Simulation summary

We ran SG4 on InSeF (C2/m) (remark: doubtful: it includes the strain energy of another functional's geometry) and found that its enthalpy of formation is -1.32 eV per atom.
When La6Cu3Ni (Amm2) (+0.5% uniaxial strain along [010]) is calculated with HSE06, the V/N is 27.4 Å³/atom.
When BiSr2SbO6 (R-3) (at 8 GPa) is calculated with HSE06, the calculated min. direct gap is 4.275 eV.
When Hg4SSeTe2 (P3m1) is calculated with HSE03, the V/N is 31.6 Å³/atom.
We ran HSE06 on the barium indium silicide Ba2InSi3 (Cm) and found that its calculated E_gap is 0.00 eV.
When the vanadium niobium carbide VNbC2 (P-6m2) is calculated with MACE-MPA-0 (machine-learned potential), the bulk modulus is 207 GPa.
We ran HSE06 on Ba2RbSbO (P4/mmm) and found that its density is 5.187 g/cm³, its average nearest-neighbor distance ⟨dNN⟩ is 2.935 Å, its unit cell dimension a is 5.420 Å, its length of lattice vector c is 5.426 Å and its mean distance d_avg of the 2 nearest atoms from the Rb site is 2.713 Å.
We ran PET-OMAD-S (machine-learned potential) on the aluminum tin selenide Al2SnSe (I-42d) (remark: without LO-TO splitting) and found that its highest optical phonon frequency at Γ is 339 cm-1.
When intermetallic TiCu2Al (Fm-3m) (+2% biaxial strain in the (110) plane) is calculated with HSE06 (remark: without LO-TO splitting), the highest optical phonon frequency at Γ is 297 cm-1.
We ran r2SCAN on intermetallic RuCoNiAl3 (P4mm) (-2% biaxial strain in the (110) plane) and found that its density of states within about 0.2 eV of the Fermi energy is 0.338 states/eV per atom, its strain energy is 13.80 meV atom⁻¹ and its half-trace of the in-plane stress tensor (compression negative) is -9.509 GPa.
When half-Heusler IrNbGe is calculated with PET-MAD-S 1.6 (machine-learned potential), the bulk modulus is 167 GPa.
When the manganese nitride Mn6N (P-31m) is calculated with LDA, the V/N is 9.5 Å³/atom.
When GaAl3N2P2 (P3m1) (+3% biaxial strain in the (0001) plane) is calculated with WC, the V/N is 16.0 Å³/atom.
When the lanthanum gallium oxide La3GaO (Pm-3m) is calculated with HSE06 (remark: doubtful: it includes the strain energy of another functional's geometry), the enthalpy of formation is -1.49 eV per atom.
When intermetallic TiPtAg (P4/nmm) is calculated with r2SCAN+SOC, the density of states within about 0.2 eV of the Fermi energy is 0.418 states/eV per atom.
We ran optB88-vdW on VCu2Te3S (Cm) (remark: doubtful: it includes the strain energy of another functional's geometry) and found that its enthalpy of formation is -0.27 eV per atom.